Simulation summary

crystal & case & method & remark & infrared band strength per cell for out-of-plane polarisation [km/mol] \\
\hline
(2×1) Si(001) with H termination everywhere else & band of the umbrella of SnH3 bonded to Ge (one mode per cell) at the reacting site after the step SnH4(g) → SnH3* + H* (at the two atoms of one dimer (bare Ge and bare Ge)), in-plane cell area of 2.4 nm² & DFT-PBEsol & not checked against measurements; the product may have lower forms & 130 \\
SiO$_{2}$ (amorphous, surface OH: 4.1 nm⁻²) & band of the O-H stretch of OH bonded to Si (2 modes per cell) at the reacting site before the step O-H* + SiH3(NiPr2) → O-SiH3* + HNiPr2, in-plane cell area of 1.5 nm² & rev-vdW-DF2 & not checked against measurements; one small patch, and a learned potential made the glass & 100 \\